Simulation summary

gas-phase dissociative ionization e⁻ + BH(NEtMe) → B(NEtMe) + H⁺ + 2 e⁻ | B2GP-PLYP-D3(BJ)//ωB97X-D3(BJ) (remark: not checked against measurements) | minimum energy thermochemically required for the reaction at 0 K 16.58 eV
gas-phase ion-pair formation e⁻ + AcOEt → CH3C(O)OCH2⁺ + CH3⁻ + e⁻, parent molecule: ethyl acetate | B2GP-PLYP-D3(BJ)//ωB97X-D3(BJ) (remark: not checked against measurements) | minimum energy thermochemically required for the reaction at 0 K 10.86 eV
gas-phase DEA reaction SnCl2Br + e⁻ → SnCl2 + Br⁻ | ωB97M-V//ωB97X-D3(BJ) (remark: not checked against measurements) | minimum energy thermochemically required for the reaction at 0 K -1.96 eV
InBr3⁻ formation by DEA to InBr3(py) with loss of pyridine in the gas phase, py: pyridine | ωB97M-V//ωB97X-D3(BJ) (remark: not checked against measurements) | minimum energy thermochemically required for the reaction at 0 K -1.10 eV
polar dissociation of an isolated GeCl3(O2CH) molecule to GeCl2(O2CH)⁺ and Cl⁻ by electron impact | r2SCAN-D4//ωB97X-D3(BJ) (remark: not checked against measurements) | minimum energy thermochemically required for the reaction at 0 K 7.82 eV
gas-phase DEA reaction CF3OH + e⁻ → CF3O + H⁻, parent molecule: trifluoromethanol | CCSD(T)//ωB97X-D3(BJ) (remark: not checked against measurements) | minimum energy thermochemically required for the reaction at 0 K 4.35 eV
ionizing collision of an electron with a free GaH3 molecule producing GaH2 + H⁺ + 2e | r2SCAN-D4//ωB97X-D3(BJ) (remark: not checked against measurements) | minimum energy thermochemically required for the reaction at 0 K 16.92 eV
the gas-phase dissociative electron attachment e⁻ + Et2O → CH3CH2OCH2CH2⁻ (as loosely held pieces) + H, parent molecule: diethyl ether | PBE0-D3(BJ)//ωB97X-D3(BJ) (remark: not checked against measurements) | minimum energy thermochemically required for the reaction at 0 K 3.22 eV
ionizing collision of an electron with a free PHBr molecule producing PBr + H⁺ + 2e | CCSD(T)//ωB97X-D3(BJ) (remark: not checked against measurements) | minimum energy thermochemically required for the reaction at 0 K 16.62 eV
electron-attachment-induced fragmentation of vapor-phase CF2I into CF2⁻ and neutral I | B2GP-PLYP-D3(BJ)//ωB97X-D3(BJ) (remark: not checked against measurements) | minimum energy thermochemically required for the reaction at 0 K 0.58 eV
gas-phase dissociative ionization e⁻ + ZrMe3 → ZrMe2 + CH3⁺ + 2 e⁻ | CCSD(T)//ωB97X-D3(BJ) (remark: not checked against measurements; a ground state's spin is unsure) | minimum energy thermochemically required for the reaction at 0 K 13.03 eV
fragmentation of an isolated Mg(OH)2 molecule into Mg(OH)⁻ and OH upon electron attachment | CCSD(T)//ωB97X-D3(BJ) (remark: not checked against measurements) | minimum energy thermochemically required for the reaction at 0 K 3.58 eV
gas-phase dissociative ionization e⁻ + SiH3(NEtMe) → SiH2(NEtMe) + H⁺ + 2 e⁻ | PBE0-D3(BJ)//ωB97X-D3(BJ) (remark: not checked against measurements) | minimum energy thermochemically required for the reaction at 0 K 17.20 eV
gas-phase DI channel e⁻ + SnH2Br2 → 2e⁻ + SnH2Br⁺ + Br | ωB97M-V//ωB97X-D3(BJ) (remark: not checked against measurements) | minimum energy thermochemically required for the reaction at 0 K 10.95 eV
gas-phase DEA reaction S3 + e⁻ → S2 + S⁻, parent molecule: trisulfur | PBE0-D3(BJ)//ωB97X-D3(BJ) (remark: not checked against measurements) | minimum energy thermochemically required for the reaction at 0 K 0.50 eV
dissociation of gas-phase GaCl(NH3) on electron capture into neutral Cl and a loose fragment complex of overall formula Ga(NH3)⁻ | ωB97M-V//ωB97X-D3(BJ) (remark: not checked against measurements) | minimum energy thermochemically required for the reaction at 0 K 4.78 eV